{"formula": "Sc2SiTe", "sg": "R-3m", "xc": "Boltzmann equation in r²SCAN+rVV10", "remark": "without scattering by electrons; metallic, and in good metals electrons carry most of the heat; the lattice part leaves out scattering by electrons, so may be too high", "charge-carrier thermal conductivity LσT at 300 K calculated with r²SCAN [W/m-K]": 34.00, "maximum-to-minimum directional phonon thermal conductivity ratio at 300 K from vdW-corrected r²SCAN": 1.01, "lowest directional κ_L at 300 K (r2SCAN+vdW) [W/m-K]": 10.29, "directionally averaged lattice thermal conductivity κ_L at 300 K from the r2SCAN phonon BTE [W/m-K]": 10.34}
{"formula": "HfTe4", "sg": "P4/mcc", "xc": "Boltzmann equation in the hybrid HSE06", "remark": "without scattering by electrons; metallic, and in good metals electrons carry most of the heat; the lattice part leaves out scattering by electrons, so may be too high", "charge-carrier thermal conductivity LσT at 300 K calculated with r²SCAN [W/m-K]": 9.30, "HSE06 Boltzmann-transport lattice thermal conductivity anisotropy (highest/lowest direction) at 300 K": 1.69, "LTC in the most thermally resistive direction at 300 K from the phonon Boltzmann equation at the HSE06 level [W/m-K]": 2.84, "orientation-averaged phonon thermal conductivity at 300 K calculated with the HSE06 hybrid functional [W/m-K]": 3.5}
{"formula": "Sc2InN", "sg": "P63/mmc", "xc": "Boltzmann equation in the hybrid HSE06", "remark": "without scattering by electrons; metallic, and in good metals electrons carry most of the heat; the lattice part leaves out scattering by electrons, so may be too high", "charge-carrier thermal conductivity LσT at 300 K calculated with r²SCAN [W/m-K]": 34.00, "HSE06 Boltzmann-transport lattice thermal conductivity anisotropy (highest/lowest direction) at 300 K": 1.51, "LTC in the most thermally resistive direction at 300 K from the phonon Boltzmann equation at the HSE06 level [W/m-K]": 7.98, "average κ_L at 300 K (HSE06, BTE) [W/m-K]": 10.66}
{"formula": "Ge5Te6", "sg": "R-3m", "xc": "Boltzmann equation in the hybrid HSE06+D3", "remark": "without scattering by electrons; metallic, and in good metals electrons carry most of the heat; the lattice part leaves out scattering by electrons, so may be too high", "charge-carrier thermal conductivity LσT at 300 K calculated with r²SCAN [W/m-K]": 6.90, "average κ_L at 300 K (HSE06, BTE) [W/m-K]": 2.95}
{"formula": "MoN2Ti", "sg": "Pmmn", "xc": "Boltzmann equation in r²SCAN", "remark": "without scattering by electrons; metallic, and in good metals electrons carry most of the heat; the lattice part leaves out scattering by electrons, so may be too high", "charge-carrier thermal conductivity LσT at 300 K calculated with r²SCAN [W/m-K]": 28.00, "lattice thermal conductivity anisotropy ratio κ_max/κ_min at 300 K (BTE, r2SCAN)": 1.54, "worst-direction phonon thermal conductivity k_ph at 300 K (Boltzmann transport, r2SCAN) [W/m-K]": 42.65, "directionally averaged lattice thermal conductivity κ_L at 300 K from the r2SCAN phonon BTE [W/m-K]": 54.23, "average lattice thermal conductivity at 300 K for a grain size of 20 nm (r2SCAN) [W/m-K]": 12.4}
{"formula": "BiCu3Se4", "sg": "I-42m", "xc": "r²SCAN+rVV10", "remark": "without scattering by electrons; metallic, and in good metals electrons carry most of the heat; the lattice part leaves out scattering by electrons, so may be too high", "charge-carrier thermal conductivity LσT at 300 K calculated with r²SCAN [W/m-K]": 11.00, "phononic thermal conductivity κ_ph parallel to the crystallographic a axis at 300 K from the BTE at the r2SCAN level [W/m-K]": 2.42, "lattice thermal conductivity along the b axis at 300 K (BTE, r2SCAN) [W/m-K]": 2.42, "lattice thermal conductivity along the c axis at 300 K (BTE, r2SCAN) [W/m-K]": 1.69, "Tr(κ_L)/3 of the isotopically pure material at 300 K (BTE, r2SCAN functional) [W/m-K]": 2.19, "largest eigenvalue of κ_lat (r2SCAN, phonon BTE, T = 300 K) [W/m-K]": 2.42}